Simulation summary

Compound	Space group	Theory	Computed min. direct gap [eV]
potassium lanthanum yttrium telluride K2LaYTe4	C2/m, No. 12	HSE06@PBE	2.198